Computed values

1. clean TiN (100) facet, reaction SiH3(NSi2H6) → SiH3* + NSi2H6* at a full inhibitor layer of butanethiol (bound by BuSH → C4H9S* + ½ H2; 5.6 per nm²), in-plane cell area 1.78 nm², pressure of the gas 10 Pa: transition-state theory on r2SCAN+rVV10 (remark: not checked against measurements; from a constrained structure, not a true saddle; the inhibitors move aside, over an unknown barrier; the reference layer relaxed to a lower form; with estimated vibrations) log10 of the first-order pre-exponential factor for reaction of the adsorbed species in s⁻¹ at 250 °C 8.5, base-10 logarithm of the unimolecular rate constant from the adsorbed state in s⁻¹ at 250 °C -35.7
2. amorphous HfO2 with 6.7 OH per nm², reaction Ru(acac)3 → Ru(acac)2* + acac* (Ru(acac)3 = tris(acetylacetonato)ruthenium), 2.39 nm² cell, gas at 10 Pa: transition-state theory on r2SCAN+rVV10 (remark: this method missed its lab check on sticking probabilities; a higher saddle may lie on the way; a lower path may exist; one patch of a glass that a learned potential made; the saddle covers only part of the step; with estimated vibrations) log10 of the first-order pre-exponential factor for reaction of the adsorbed species in s⁻¹ at 250 °C 12.8, base-10 logarithm of the unimolecular rate constant from the adsorbed state in s⁻¹ at 250 °C -3.9
3. bare tungsten(110), reaction [C6H5N]H* + Mo(NMe2)4 → [C6H5N]Mo(NMe2)3* + HNMe2 (Mo(NMe2)4 = tetrakis(dimethylamido)molybdenum) at a full inhibitor layer of aniline (bound by aniline → C6H6N* + ½ H2; 2.7 per nm²), in-plane cell area 1.48 nm², pressure of the gas 10 Pa: transition-state theory on r2SCAN+rVV10 (remark: not checked against measurements; with estimated vibrations) log10 of the first-order pre-exponential factor for reaction of the adsorbed species in s⁻¹ at 250 °C 8.6, base-10 logarithm of the unimolecular rate constant from the adsorbed state in s⁻¹ at 250 °C -3.3
4. a-Al2O3 with 7.2 F/nm², reaction [C6H7N]* + MoCl5 → [C6H7N]·MoCl5 at a full inhibitor layer of aniline (bound by aniline → aniline*; 0.9 per nm²), in-plane cell area 1.11 nm², pressure of the gas 10 Pa: transition-state theory on r2SCAN+rVV10 (remark: not checked against measurements; one patch of a glass that a learned potential made; the slab has a lower form; with estimated vibrations) log10 of the first-order pre-exponential factor for reaction of the adsorbed species in s⁻¹ at 400 °C 13.2, base-10 logarithm of the unimolecular rate constant from the adsorbed state in s⁻¹ at 400 °C 3.6
5. wurtzite CoO(0001) with 5.7 bridging OH per nm² (a model of native cobalt oxide), reaction O-H* + Ru(tmm)(CO)3 → O-Ru(CO)3(tmm·H)* (Ru(tmm)(CO)3 = tricarbonyl(trimethylenemethane)ruthenium) at a full inhibitor layer of aniline (bound by aniline + OH* → C6H6N* + H2O; 3.6 per nm²), in-plane cell area 1.40 nm², pressure of the gas 10 Pa: transition-state theory on r2SCAN+rVV10 (remark: not checked against measurements; an upper limit; from a constrained structure, not a true saddle; the true top may be higher; with estimated vibrations) log10 of the first-order pre-exponential factor for reaction of the adsorbed species in s⁻¹ at 250 °C 12.9, base-10 logarithm of the unimolecular rate constant from the adsorbed state in s⁻¹ at 250 °C -14.6
6. clean (010) surface of orthorhombic NiSi (Pnma, b < a and b < c), reaction Ru(EtCp)2 → C14H17Ru* + H* (by C-H scission; Ru(EtCp)2 = bis(ethylcyclopentadienyl)ruthenium) at a full inhibitor layer of aniline (bound by aniline → C6H6N* + H*; 2.7 per nm²), less one molecule per cell,, in-plane cell area 1.13 nm², pressure of the gas 10 Pa: transition-state theory on r2SCAN+rVV10 (remark: not checked against measurements; crowded by its periodic images; the slab has a lower form; with estimated vibrations) log10 of the first-order pre-exponential factor for reaction of the adsorbed species in s⁻¹ at 250 °C 13.0, base-10 logarithm of the unimolecular rate constant from the adsorbed state in s⁻¹ at 250 °C 0.9
7. rutile SnO2(110) bearing 4.7 on-top (terminal) OH and 4.7 bridging OH per square nanometre, reaction O-H* + HfCl4 → O-HfCl3* + HCl at a full inhibitor layer of (dimethylamino)trimethylsilane (bound by SiMe3(NMe2) + H* → SiC3H9* + C2H7N; 2.3 per nm²), in-plane cell area 1.29 nm², pressure of the gas 10 Pa: transition-state theory on r2SCAN+rVV10 (remark: not checked against measurements; from a constrained structure, not a true saddle; sensitive to the slab's thickness; with estimated vibrations) log10 of the first-order pre-exponential factor for reaction of the adsorbed species in s⁻¹ at 250 °C 11.6, base-10 logarithm of the unimolecular rate constant from the adsorbed state in s⁻¹ at 250 °C -2.8
8. bare ruthenium(0001), reaction NiCp2 → Ni(C5H5)* + C5H5* (NiCp2 = bis(cyclopentadienyl)nickel) at a full inhibitor layer of (dimethylamino)trimethylsilane (bound by SiMe3(NMe2) → SiC5H14N* + ½ H2; 1.9 per nm²), in-plane cell area 1.57 nm², pressure of the gas 10 Pa: transition-state theory on r2SCAN+rVV10 (remark: not checked against measurements; from a constrained structure, not a true saddle; the inhibitors move aside, over an unknown barrier; the top may be a constrained point on the way into the layer; with estimated vibrations) log10 of the first-order pre-exponential factor for reaction of the adsorbed species in s⁻¹ at 250 °C 12.1, base-10 logarithm of the unimolecular rate constant from the adsorbed state in s⁻¹ at 250 °C 4.4
9. bare Cu(111), reaction Hf(NMe2)4 → Hf(NMe2)3* + NMe2* (Hf(NMe2)4 = tetrakis(dimethylamido)hafnium) at a full inhibitor layer of isopropanol (bound by iPrOH → C3H7O* + ½ H2; 3.4 per nm²), less one molecule per cell,, 1.48 nm² cell, gas at 10 Pa: transition-state theory on r2SCAN+rVV10 (remark: not checked against measurements; an unconfirmed saddle; the inhibitors move aside, over an unknown barrier; with estimated vibrations) log10 of the first-order pre-exponential factor for reaction of the adsorbed species in s⁻¹ at 250 °C 9.9, base-10 logarithm of the unimolecular rate constant from the adsorbed state in s⁻¹ at 250 °C -1.5
10. Si0.5Ge0.5(100) with Si-OH and Ge-H on every dimer, zigzagging between the two sides of the row, reaction O-[C3H9Si]* + Ru(EtCp)2 → O-Ru(EtCp)* + [C3H9Si]EtCp (Ru(EtCp)2 = bis(ethylcyclopentadienyl)ruthenium) at a full inhibitor layer of (dimethylamino)trimethylsilane (bound by SiMe3(NMe2) + H* → SiC3H9* + C2H7N; 3.3 per nm²), less one molecule per cell,, in-plane cell area 1.22 nm², pressure of the gas 10 Pa: transition-state theory on r2SCAN+rVV10 (remark: not checked against measurements; from a constrained structure, not a true saddle; one random arrangement of the alloy; with estimated vibrations) log10 of the first-order pre-exponential factor for reaction of the adsorbed species in s⁻¹ at 250 °C 12.3, base-10 logarithm of the unimolecular rate constant from the adsorbed state in s⁻¹ at 250 °C -38.8
11. amorphous SiO2 with 4.1 OH per nm², reaction O-[C10H23Si]* + Hf(NMe2)4 → O-Hf(NMe2)3* + [C10H23Si]NMe2 (Hf(NMe2)4 = tetrakis(dimethylamido)hafnium) at a full inhibitor layer of (dimethylamino)dimethyl(octyl)silane (bound by SiMe2(nOct)(NMe2) + H* → SiC10H23* + C2H7N; 2.8 per nm²), less one molecule per cell,, 1.45 nm² cell, gas at 10 Pa: transition-state theory on r2SCAN+rVV10 (remark: not checked against measurements; a higher saddle may lie on the way; an unconfirmed saddle; one patch of a glass that a learned potential made; the reference layer relaxed to a lower form; the slab has a lower form; with estimated vibrations) log10 of the first-order pre-exponential factor for reaction of the adsorbed species in s⁻¹ at 250 °C 8.9, base-10 logarithm of the unimolecular rate constant from the adsorbed state in s⁻¹ at 250 °C -14.5
12. bare Pt(111), reaction [C4H7O]* + MoCl5 → Cl* + [C4H7O]MoCl4* at a full inhibitor layer of butanal (bound by butanal → C4H7O* + ½ H2; 5.4 per nm²), 1.67 nm² cell, gas at 10 Pa: transition-state theory on r2SCAN+rVV10 (remark: not checked against measurements; an unconfirmed saddle; the adsorbed precursor is ionized, so this holds only at about one per cell; the reference layer relaxed to a lower form; with estimated vibrations) log10 of the first-order pre-exponential factor for reaction of the adsorbed species in s⁻¹ at 400 °C 11.9, base-10 logarithm of the unimolecular rate constant from the adsorbed state in s⁻¹ at 400 °C 0.9
13. β-Si3N4(0001) with 6.0 OH and 6.0 NH per nm², carrying the product of O-H* + Ru(EtCp)(dmpd) → O-Ru(EtCp)* + Hdmpd, reaction Ru(EtCp)* + H2 → RuH* + EtCpH, in-plane cell area 1.50 nm², pressure of the gas 10 Pa: transition-state theory on r2SCAN+rVV10 (remark: not checked against measurements; a lower path may exist; includes a rearrangement of the surface; the reference surface relaxed to a lower form; the slab has a lower form; with estimated vibrations) log10 of the first-order pre-exponential factor for reaction of the adsorbed species in s⁻¹ at 250 °C 12.7, base-10 logarithm of the unimolecular rate constant from the adsorbed state in s⁻¹ at 250 °C -1.5
14. disordered RuO2/Ru(0001) with 3.8 OH nm⁻², a stand-in for ruthenium's native oxide, reaction Ru(tmm)(CO)3 → Ru(tmm)(CO)2* + CO (Ru(tmm)(CO)3 = tricarbonyl(trimethylenemethane)ruthenium) at a full inhibitor layer of 3-hexyne (bound by hexyne → C6H10*; 0.6 per nm²), in-plane cell area 1.57 nm², pressure of the gas 10 Pa: transition-state theory on r2SCAN+rVV10 (remark: not checked against measurements; a spectator ligand has slipped on or left its metal; from a constrained structure, not a true saddle; one patch of a glass that a learned potential made; the true top may be higher; with estimated vibrations) log10 of the first-order pre-exponential factor for reaction of the adsorbed species in s⁻¹ at 250 °C 12.8, base-10 logarithm of the unimolecular rate constant from the adsorbed state in s⁻¹ at 250 °C 2.9, log10 of the probability of reaction per gas-surface collision at 250 °C -6.1
15. clean NiAl (110) facet, reaction [C4H9S]* + HfCl4 → Cl* + [C4H9S]HfCl3 at a full inhibitor layer of butanethiol (bound by BuSH → C4H9S* + ½ H2; 6.5 per nm²), less one molecule per cell,, in-plane cell area 0.92 nm², pressure of the gas 10 Pa: transition-state theory on r2SCAN+rVV10 (remark: not checked against measurements; a structure isn't fully relaxed; from a constrained structure, not a true saddle; the reference layer relaxed to a lower form; the top may be a constrained point on the way into the layer; with estimated vibrations) log10 of the first-order pre-exponential factor for reaction of the adsorbed species in s⁻¹ at 250 °C 12.8, base-10 logarithm of the unimolecular rate constant from the adsorbed state in s⁻¹ at 250 °C -20.0
16. amorphous MoO3 with 4.1 OH per nm² (a model of molybdenum's native oxide), reaction O-H* + Hf(NMe2)4 → O-Hf(NMe2)3* + HNMe2 (Hf(NMe2)4 = tetrakis(dimethylamido)hafnium) at a full inhibitor layer of acetic acid (bound by AcOH + OH* → C2H3O2* + H2O; 4.1 per nm²), less one molecule per cell,, 1.46 nm² cell, gas at 10 Pa: transition-state theory on r2SCAN+rVV10 (remark: not checked against measurements; a structure isn't fully relaxed; from a constrained structure, not a true saddle; its electronic state is in doubt; one patch of a glass that a learned potential made; the reference layer relaxed to a lower form; the true top may be higher; with estimated vibrations) log10 of the first-order pre-exponential factor for reaction of the adsorbed species in s⁻¹ at 250 °C 13.1